Simulation summary

Formula	System	Method	Remark	Energy of the heaped or upright form less the flat-lying form [eV]
Re_3/NiAl(110) (clean surface)	non-reacted adsorption configuration	r²SCAN+rVV10	this method missed its lab check	1.68